Relaxed structures from a DFT study of Bi on As's site at the As core of the 90° Shockley partial in GaAs (F-43m)

They can include metastable forms and reference structures, such as a clean host or a free molecule. Learned potentials proposed many of the starting structures, and made any amorphous part.

The defect in the dipole's cell (As287BiGa288), relaxed in r2SCAN:
576
Lattice="19.6274 -19.6999 0.0151 21.968 19.6999 -0.0305 0 0 16.0337" pbc="T T T"
As 20.436 -16.824 0.01
Ga 22.727 -15.995 0.009
As 15.688 -13.527 0.008
As 22.626 -13.538 0.007
Ga 18.009 -12.705 0.011
As 10.98 -10.247 0.02
As 17.975 -10.245 0.007
Ga 20.295 -9.431 0.006
As 20.328 -6.973 0.006
As 27.202 -6.993 0
Ga 22.645 -6.151 0.003
Ga 29.505 -6.207 0.018
Ga 8.595 -6.111 0.017
Ga 15.706 -6.137 0
As 36.239 -3.816 -0.004
As 8.503 -3.656 0.016
As 22.766 -3.691 0.001
As 29.563 -3.75 0.013
Ga 3.81 -2.862 0.014
Ga 18.192 -2.868 0
Ga 25.084 -2.862 -0.007
As 18.533 -0.424 0
Ga 1.108 0.417 0.022
As 35.489 2.826 0.016
As 21.132 2.87 -0.005
As 28.117 2.869 -0.007
Ga 16.637 3.747 -0.001
Ga 23.458 3.711 -0.006
Ga 37.789 3.713 0.001
As 16.709 6.181 0.005
As 23.575 6.165 -0.002
Ga 19.001 6.987 -0.002
Ga 25.903 6.984 0.005
Ga 32.939 6.962 0.001
As 12.133 9.404 -0.013
As 19.023 9.433 0.003
As 25.943 9.444 -0.001
Ga 14.43 10.195 0.025
Ga 21.318 10.264 -0.006
Ga 28.268 10.272 0.01
As 21.281 12.719 -0.009
As 28.244 12.734 -0.007
Ga 16.692 13.446 -0.005
Ga 23.582 13.546 -0.012
As 23.474 16.001 -0.021
Ga 18.855 16.794 -0.018
As 3.448 -0.413 0.077
Ga 7.908 0.398 0.057
As 30.577 6.152 0.055
As 14.406 12.633 0.068
Ga 31.878 -3.052 0.234
Ga 30.464 3.686 0.225
Ga 13.887 0.615 0.268
As 32.44 -0.676 0.766
Ga 11.643 0.606 1.302
As 34.737 -0.638 1.754
Ga 12.18 -6.045 1.943
As 12.242 -3.565 1.851
As 28.791 -0.475 1.949
Ga 24.321 0.427 1.935
As 10.968 2.928 1.893
Ga 8.704 7.008 1.944
As 17.004 -16.816 2.021
Ga 19.303 -15.982 2.02
As 19.176 -13.53 2.012
As 26.047 -13.507 1.987
Ga 14.477 -12.741 2.013
Ga 21.482 -12.712 2.01
As 14.468 -10.259 2.008
As 21.443 -10.258 2.007
As 28.306 -10.261 1.988
Ga 30.615 -9.515 2.001
Ga 9.816 -9.38 2.03
Ga 16.804 -9.431 2.013
Ga 23.745 -9.432 2.007
As 30.607 -7.088 2.008
As 16.842 -6.963 2.018
As 23.772 -6.98 2.005
As 9.829 -6.89 2.016
Ga 19.18 -6.152 2.011
Ga 26.076 -6.174 2.001
As 5.024 -3.664 2.026
As 19.307 -3.692 2.016
As 26.168 -3.717 1.998
Ga 35.116 -3.057 2.014
Ga 21.643 -2.858 2.001
Ga 28.472 -2.934 2.012
Ga 14.685 -2.808 1.978
As 21.969 -0.41 1.984
Ga 17.5 0.409 2.031
Ga 39.281 0.43 1.976
As 4.24 2.873 1.999
As 17.711 2.866 2.003
As 24.603 2.876 1.997
Ga 34.155 3.581 1.999
Ga 20.011 3.697 2.003
Ga 26.96 3.68 2.019
Ga 6.494 3.753 1.959
Ga 13.209 3.816 1.967
As 27.077 6.15 2.006
As 34.102 6.079 1.994
As 13.269 6.234 2.001
As 20.124 6.152 2.003
Ga 15.573 6.978 2.009
Ga 22.429 6.989 2.003
As 15.581 9.413 2.026
As 22.469 9.447 2.001
As 29.453 9.462 2.024
Ga 17.871 10.232 2.009
Ga 24.782 10.277 2.002
As 17.835 12.678 2.011
As 24.759 12.737 1.996
Ga 20.117 13.521 1.997
Ga 27.077 13.577 2.001
As 20.008 15.975 1.987
Ga 22.287 16.817 1.982
As 21.963 19.273 1.988
Ga 32.897 -6.327 2.122
Ga 7.346 -2.789 2.063
As 15.21 -0.4 2.059
Ga 4.649 0.425 2.065
Ga 29.418 6.985 2.058
As 7.031 -0.337 2.202
As 31.695 2.778 2.17
As 32.867 -3.901 2.253
Ga 31.032 0.399 2.455
As 11.755 -0.361 3.632
Ga 11.193 -2.749 3.912
As 38.079 -0.432 3.916
Ga 27.645 0.408 3.904
Ga 35.696 0.41 3.883
Ga 9.859 3.799 3.922
As 9.846 6.23 3.941
As 20.449 -16.822 4.022
Ga 22.739 -15.993 4.023
As 15.678 -13.543 4.013
As 22.622 -13.543 4.014
Ga 18.002 -12.717 4.013
Ga 24.913 -12.722 4.007
As 10.98 -10.258 4.025
As 17.973 -10.259 4.012
As 24.868 -10.276 4.007
Ga 27.162 -9.48 3.997
Ga 13.305 -9.385 4.004
Ga 20.293 -9.44 4.01
As 20.33 -6.983 4.01
As 27.16 -7.046 4.005
As 13.324 -6.897 3.982
Ga 29.47 -6.338 4.011
Ga 22.642 -6.154 4.007
Ga 15.682 -6.108 4.02
Ga 8.673 -5.995 4.027
As 29.462 -3.921 4.001
As 36.243 -3.779 4.039
As 22.762 -3.698 4.002
As 15.779 -3.643 4.029
As 8.7 -3.489 4.03
Ga 3.784 -2.872 4.019
Ga 25.075 -2.875 3.998
Ga 18.161 -2.85 4.017
As 3.445 -0.419 4.018
As 25.346 -0.421 3.973
Ga 1.13 0.423 3.997
Ga 14.053 0.394 4.046
Ga 20.868 0.419 4.023
As 28.137 2.834 4.025
As 14.28 2.867 3.955
As 21.138 2.871 4.006
As 35.415 2.854 3.988
As 7.576 2.998 3.988
Ga 16.573 3.679 4
Ga 23.462 3.707 4.003
Ga 37.756 3.699 3.976
As 16.678 6.133 4.011
As 23.587 6.168 4.002
Ga 32.935 6.948 4.008
Ga 12.136 7.012 4.003
Ga 18.976 6.957 4.006
Ga 25.916 6.997 4.005
As 12.129 9.439 4.01
As 19.01 9.409 4.008
As 25.964 9.467 4.003
Ga 14.441 10.181 4.041
Ga 21.305 10.251 4.005
Ga 28.292 10.322 4.017
As 21.271 12.706 4.001
As 28.302 12.801 4.002
Ga 16.691 13.471 4.023
Ga 23.571 13.536 3.997
As 23.456 15.989 3.988
Ga 18.854 16.816 3.983
As 18.521 -0.408 4.075
As 30.589 6.104 4.073
As 14.428 12.607 4.086
Ga 31.673 -3.052 4.244
Ga 30.563 3.614 4.154
Ga 8.071 0.609 4.287
As 31.155 -0.644 4.771
Ga 10.309 0.598 5.326
As 28.851 -0.623 5.762
As 34.778 -0.483 5.931
Ga 39.252 0.419 5.93
As 10.939 2.921 5.904
As 16.96 -16.824 6.015
Ga 19.275 -15.995 6.02
As 19.163 -13.54 6.021
As 26.047 -13.504 6.024
Ga 14.509 -12.701 6.017
Ga 21.472 -12.723 6.019
As 21.433 -10.267 6.017
As 28.31 -10.262 6.001
As 14.485 -10.233 6.005
Ga 30.611 -9.488 6.03
Ga 9.815 -9.388 6.028
Ga 16.818 -9.423 6.014
Ga 23.735 -9.444 6.009
As 30.605 -7.058 6.039
As 16.856 -6.964 6.009
As 23.757 -6.994 6.013
As 9.828 -6.897 6.028
Ga 19.189 -6.152 6.012
Ga 26.062 -6.204 6.011
Ga 12.176 -6.05 6.007
As 26.128 -3.757 6.011
As 4.998 -3.689 6.015
As 19.318 -3.697 6.008
As 12.229 -3.564 6.004
Ga 28.427 -3.028 5.986
Ga 21.653 -2.865 6.008
Ga 35.08 -2.948 6.02
Ga 7.307 -2.807 6.013
As 21.986 -0.418 6.017
Ga 24.303 0.439 5.997
As 4.241 2.878 6.013
As 17.684 2.861 6.011
As 24.607 2.885 6.007
Ga 13.229 3.709 5.969
Ga 19.996 3.686 6.003
Ga 26.962 3.702 5.999
Ga 34.237 3.691 6.033
Ga 6.504 3.756 6.018
As 20.116 6.144 6.009
As 13.255 6.158 5.99
As 27.071 6.165 6.012
As 34.153 6.154 6.009
Ga 15.553 6.95 6.018
Ga 8.711 7 5.962
Ga 22.424 6.98 6.004
Ga 29.415 6.983 6.047
As 15.576 9.39 6.041
As 22.464 9.437 6.006
As 29.452 9.46 6.021
Ga 17.868 10.214 6.013
Ga 24.777 10.265 6.004
As 17.842 12.66 6.014
As 24.749 12.723 5.999
Ga 20.117 13.528 6.003
Ga 27.062 13.56 5.997
As 20.008 15.986 5.992
Ga 22.289 16.828 5.991
As 21.976 19.287 5.966
Ga 32.901 -6.298 6.094
Ga 14.641 -2.782 6.056
As 6.752 -0.399 6.094
Ga 4.473 0.416 6.055
Ga 17.322 0.416 6.071
As 31.91 2.823 6.148
As 32.869 -3.863 6.174
As 14.929 -0.333 6.197
Ga 32.549 0.439 6.46
As 10.199 -0.387 7.635
Ga 10.816 -2.773 7.912
As 25.505 -0.421 7.938
Ga 27.897 0.42 7.897
Ga 35.931 0.39 7.887
Ga 9.874 3.769 7.925
As 20.441 -16.824 8.022
Ga 22.731 -15.995 8.024
As 15.682 -13.53 8.025
As 22.627 -13.538 8.023
Ga 18.005 -12.708 8.027
Ga 24.909 -12.679 8.015
As 10.979 -10.248 8.036
As 17.971 -10.248 8.024
As 24.881 -10.236 8.015
Ga 13.315 -9.414 8.013
Ga 20.292 -9.433 8.022
Ga 27.185 -9.439 8.005
As 20.326 -6.975 8.022
As 27.203 -6.991 8.016
As 13.355 -6.941 7.989
Ga 22.643 -6.152 8.018
Ga 29.507 -6.205 8.036
Ga 8.595 -6.11 8.033
Ga 15.705 -6.139 8.016
As 36.229 -3.799 8.007
As 8.504 -3.655 8.033
As 15.832 -3.684 8.011
As 22.765 -3.692 8.017
As 29.563 -3.746 8.029
Ga 3.81 -2.86 8.032
Ga 18.191 -2.869 8.016
Ga 25.084 -2.863 8.009
As 18.532 -0.426 8.016
As 38.227 -0.437 7.967
Ga 1.108 0.417 8.038
Ga 20.851 0.42 7.999
As 35.444 2.827 8.019
As 7.631 2.879 7.999
As 21.125 2.87 8.008
As 28.172 2.861 7.978
As 14.355 2.997 8.007
Ga 16.635 3.746 8.017
Ga 23.448 3.711 8
Ga 37.759 3.712 8.003
As 30.594 6.112 8.042
As 9.841 6.202 7.961
As 16.708 6.18 8.024
As 23.573 6.166 8.011
Ga 12.138 6.975 7.992
Ga 19 6.987 8.015
Ga 25.901 6.986 8.013
Ga 32.934 6.962 8.012
As 12.134 9.405 8.003
As 19.023 9.432 8.02
As 25.942 9.446 8.012
Ga 14.43 10.195 8.042
Ga 21.317 10.265 8.011
Ga 28.264 10.28 8.019
As 21.281 12.72 8.008
As 28.243 12.74 8.007
Ga 16.689 13.458 8.009
Ga 23.582 13.547 8.005
As 23.475 16.002 7.995
Ga 18.85 16.798 7.998
As 3.448 -0.411 8.094
Ga 7.91 0.398 8.074
Ga 30.577 3.621 8.074
As 14.407 12.634 8.084
Ga 31.874 -3.022 8.233
Ga 13.887 0.615 8.285
As 32.433 -0.631 8.743
Ga 11.643 0.607 9.319
As 34.726 -0.621 9.764
As 12.242 -3.565 9.867
Ga 24.322 0.426 9.946
As 10.968 2.928 9.911
As 17.005 -16.815 10.015
Ga 19.304 -15.981 10.025
As 19.176 -13.53 10.027
As 26.047 -13.507 10.004
Ga 14.478 -12.74 10.032
Ga 21.482 -12.712 10.025
As 14.468 -10.258 10.025
As 21.443 -10.258 10.022
As 28.306 -10.261 10.005
Ga 30.615 -9.515 10.017
Ga 9.817 -9.38 10.043
Ga 16.805 -9.43 10.031
Ga 23.744 -9.433 10.022
As 30.606 -7.088 10.025
As 16.842 -6.963 10.035
As 23.771 -6.981 10.021
As 9.829 -6.89 10.032
Ga 19.18 -6.152 10.028
Ga 26.075 -6.176 10.017
Ga 12.18 -6.045 9.958
As 5.024 -3.664 10.043
As 19.307 -3.692 10.033
As 26.167 -3.718 10.014
Ga 35.108 -3.043 10.028
Ga 21.643 -2.858 10.017
Ga 28.471 -2.938 10.031
Ga 14.686 -2.808 9.995
As 28.795 -0.478 9.962
As 21.969 -0.411 10
Ga 17.5 0.409 10.047
Ga 39.279 0.43 9.987
As 4.24 2.873 10.015
As 17.711 2.865 10.021
As 24.603 2.876 9.991
Ga 34.152 3.584 10.023
Ga 20.011 3.697 10.019
Ga 26.959 3.682 9.987
Ga 6.494 3.753 9.976
Ga 13.209 3.816 9.985
As 34.103 6.081 10.007
As 13.269 6.234 10.018
As 20.124 6.151 10.019
As 27.078 6.151 10.008
Ga 8.704 7.007 9.961
Ga 15.572 6.979 10.027
Ga 22.429 6.989 10.017
Ga 29.421 6.983 10.037
As 15.581 9.414 10.043
As 22.47 9.446 10.017
As 29.454 9.46 10.019
Ga 17.87 10.233 10.024
Ga 24.783 10.277 10.016
As 17.835 12.679 10.021
As 24.76 12.737 10.012
Ga 20.117 13.522 10.013
Ga 27.077 13.576 10.018
As 20.008 15.975 10
Ga 22.287 16.817 9.997
As 21.962 19.273 10.001
Ga 32.893 -6.317 10.13
Ga 7.346 -2.789 10.08
As 15.211 -0.4 10.076
Ga 4.649 0.425 10.082
As 31.692 2.776 10.111
As 7.032 -0.337 10.219
As 32.859 -3.888 10.25
Ga 31.038 0.396 10.47
As 11.755 -0.362 11.649
Ga 11.193 -2.749 11.929
As 38.084 -0.433 11.93
Ga 27.646 0.401 11.912
Ga 35.703 0.409 11.899
Ga 9.858 3.799 11.94
As 20.445 -16.822 12.033
Ga 22.736 -15.994 12.037
As 15.686 -13.537 12.03
As 22.62 -13.544 12.03
Ga 18.008 -12.713 12.029
Ga 24.911 -12.724 12.024
As 10.981 -10.255 12.041
As 17.977 -10.254 12.029
As 24.864 -10.279 12.024
Ga 27.159 -9.485 12.014
Ga 13.307 -9.38 12.02
Ga 20.296 -9.438 12.027
As 27.153 -7.053 12.022
As 20.331 -6.981 12.026
As 13.325 -6.893 11.998
Ga 29.462 -6.349 12.029
Ga 22.644 -6.153 12.023
Ga 15.684 -6.106 12.036
Ga 8.673 -5.996 12.043
As 29.452 -3.937 12.018
As 36.247 -3.787 12.042
As 22.762 -3.697 12.019
As 15.78 -3.641 12.046
As 8.7 -3.49 12.047
Ga 3.784 -2.874 12.035
Ga 25.076 -2.875 12.015
Ga 18.162 -2.849 12.033
As 3.444 -0.42 12.034
As 25.346 -0.421 11.988
Ga 1.128 0.423 12.012
Ga 20.87 0.42 12.038
As 28.075 2.841 12.009
As 14.282 2.867 11.973
As 21.145 2.871 12.019
As 35.464 2.859 11.983
As 7.574 2.997 12.005
Ga 16.576 3.68 12.018
Ga 23.472 3.706 12.01
Ga 30.438 3.681 11.991
Ga 37.79 3.704 11.977
As 16.679 6.134 12.028
As 9.846 6.23 11.958
As 23.59 6.167 12.015
Ga 12.136 7.012 12.02
Ga 18.977 6.957 12.022
Ga 25.918 6.996 12.012
Ga 32.944 6.951 12.019
As 12.128 9.439 12.026
As 19.011 9.409 12.023
As 25.966 9.465 12.016
Ga 21.306 10.25 12.021
Ga 28.297 10.312 12.025
As 21.272 12.705 12.017
As 28.304 12.794 12.016
Ga 16.692 13.466 12.032
Ga 23.572 13.535 12.013
As 23.456 15.988 12.004
Ga 18.856 16.814 11.997
As 18.523 -0.407 12.091
Ga 14.053 0.394 12.063
As 30.574 6.146 12.061
Ga 14.438 10.187 12.056
As 14.423 12.615 12.097
Ga 31.664 -3.075 12.246
Ga 8.07 0.608 12.305
As 31.167 -0.683 12.77
Ga 10.308 0.598 13.343
As 28.863 -0.616 13.775
As 34.831 -0.529 13.95
Ga 39.255 0.419 13.947
As 10.939 2.921 13.921
As 16.969 -16.824 14.032
Ga 19.28 -15.995 14.036
As 19.165 -13.539 14.038
As 26.045 -13.505 14.041
Ga 14.532 -12.667 14.034
Ga 21.473 -12.722 14.036
As 21.434 -10.266 14.034
As 28.309 -10.263 14.018
As 14.499 -10.208 14.022
Ga 30.61 -9.489 14.047
Ga 9.816 -9.388 14.046
Ga 16.83 -9.409 14.031
Ga 23.735 -9.443 14.027
As 16.862 -6.953 14.026
As 23.757 -6.993 14.03
As 9.828 -6.897 14.045
Ga 26.062 -6.203 14.028
Ga 19.195 -6.146 14.029
Ga 12.176 -6.049 14.024
As 26.131 -3.755 14.028
As 4.999 -3.694 14.031
As 19.32 -3.693 14.025
As 12.229 -3.563 14.021
Ga 28.43 -3.022 14.001
Ga 35.101 -2.982 14.036
Ga 21.655 -2.862 14.026
Ga 7.306 -2.809 14.03
As 21.988 -0.416 14.034
Ga 24.304 0.44 14.013
As 4.236 2.878 14.03
As 17.69 2.862 14.027
As 24.604 2.886 14.024
Ga 13.229 3.709 13.986
Ga 20.005 3.686 14.02
Ga 26.952 3.714 14.017
Ga 34.393 3.743 14.038
Ga 6.5 3.755 14.035
As 20.119 6.145 14.025
As 13.255 6.158 14.007
As 27.065 6.171 14.028
As 34.187 6.192 14.025
Ga 8.71 6.998 13.979
Ga 15.553 6.952 14.034
Ga 22.429 6.977 14.02
As 22.467 9.435 14.023
As 29.453 9.46 14.038
Ga 17.868 10.213 14.028
Ga 24.78 10.261 14.021
As 17.842 12.658 14.027
As 24.75 12.719 14.016
Ga 20.117 13.526 14.019
Ga 27.064 13.553 14.013
As 20.008 15.984 14.007
Ga 22.289 16.826 14.007
As 21.978 19.286 13.982
As 30.605 -7.06 14.056
Ga 32.9 -6.295 14.111
Ga 14.641 -2.781 14.072
As 6.75 -0.4 14.111
Ga 4.471 0.415 14.072
Ga 17.323 0.417 14.088
Bi 31.872 2.837 14.15
Ga 29.406 6.983 14.064
As 15.575 9.393 14.055
As 32.871 -3.863 14.189
As 14.931 -0.332 14.214
Ga 32.602 0.282 14.5
As 10.198 -0.388 15.652
Ga 10.815 -2.773 15.929
Ga 27.895 0.421 15.919
Ga 35.942 0.382 15.911
Ga 9.872 3.768 15.941
Ga 24.908 -12.68 16.033
As 24.88 -10.237 16.033
Ga 13.316 -9.409 16.031
Ga 27.183 -9.441 16.022
As 13.356 -6.938 16.007
As 15.833 -3.682 16.028
As 25.504 -0.418 15.956
As 38.237 -0.441 15.988
Ga 20.852 0.421 16.017
As 7.629 2.878 16.015
As 14.356 2.997 16.023
As 9.84 6.202 15.978
Ga 12.138 6.974 16.009
